DFT results

formula & symmetry & system & method & remark & result \\
\hline
HfCr3C2N2 & C2/m & - & PBEsol+DMFT & - & max. long-lived d moment (PM state) 0.491 μB; maximum equal-time d-shell moment 1.957 μB; mass enhancement m*/m 1.550 \\
Ni$_6$AlS$_2$ & I4mm, No. 107 & - & r2SCAN meta-GGA & - & density 6.713 g/cm^3; mean nearest-neighbour distance 2.255 Å; unit-cell parameter a 3.502 Å; lattice parameter c 17.89 Å; d$_{avg}$ (S site to first-shell neighbours) 2.304 Å \\
NbW$_3$Se$_8$ & Imm2, No. 44 & - & GFN1-xTB (tight binding) & - & average volume per atom 18.5 Å³/atom \\
Al$_2$Ti$_2$O$_7$ & C2/c, No. 15 & pressurized to 3 GPa & HSE06 hybrid DFT & - & theoretical E$_g$ (direct) 5.355 eV \\
Ti$_5$CuAl$_4$ & P4/mmm, No. 123 & - & DFT-LDA & - & electronic DOS in a window of about ±0.2 eV centered on the Fermi energy 0.879 states/eV per atom \\
TaWN$_2$ & P$\bar{3}$m1, No. 164 & - & LAK & - & electronic DOS in a window of about ±0.4 eV centered on the Fermi energy 0.344 states/eV per atom \\
Zr$_6$AuBi$_2$ & P$\bar{6}$2m, No. 189 & - & SevenNet-0 (machine-learned potential) & - & formation energy per atom -0.35 eV/atom \\
Nb$_4$Mo$_2$Co$_7$ & R3m, No. 160 & biaxially strained by +3.6% in the (0001) plane & MACE-MPA-0 (machine-learned potential) & - & average volume per atom 14.0 Å³/atom \\
Fe$_7$Pb & I4/mmm, No. 139 & - & MACE-MPA-0 (machine-learned potential) & - & average volume per atom 13.3 Å³/atom \\
NbV$_2$Sn & Ama2, No. 40 & - & r2SCAN meta-GGA & - & theoretical bandgap 0.00 eV \\
La$_4$Pd$_3$Rh & P$\bar{1}$, No. 2 & biaxially strained by -1% in the (001) plane & HSE06 hybrid DFT & - & theoretical bandgap 0.00 eV \\
WSbBi & I4/mmm, No. 139 & under uniaxial strain of +1.6% in the [001] direction & HSE06 hybrid DFT & - & theoretical bandgap 0.00 eV \\
ordered RbPbAs$_{0.5}$P$_{0.5}$ & R3m, No. 160 & cell parameters taken from Cs$_2$Pb$_2$AsP & GGA-PBEsol & - & theoretical bandgap 0.46 eV \\
Fe$_3$Se$_4$ & Fd$\bar{3}$m, No. 227 & - & GGA-PBEsol & not the ground state; without LO-TO splitting & highest phonon wavenumber at q = 0 (without LO–TO splitting) 301 cm-1 \\
InSbSSe2 & P3m1 & +1% uniaxial strain along [11-20], other dimensions held & OFR2 & - & hole conductivity effective mass (directional harmonic mean) 0.559 m_e; median optical transition energy 3.119 eV \\
Ni$_3$AuIn$_2$ & P6/mmm, No. 191 & - & PET-OMat-S (machine-learned potential) & - & G$_{VRH}$ 36.26 GPa; Young's modulus (Voigt–Reuss–Hill average) 97.91 GPa; single-crystal elastic constant C11 165.0 GPa; single-crystal elastic constant C12 100.8 GPa; single-crystal elastic constant C13 67.84 GPa; single-crystal elastic constant C33 178.4 GPa \\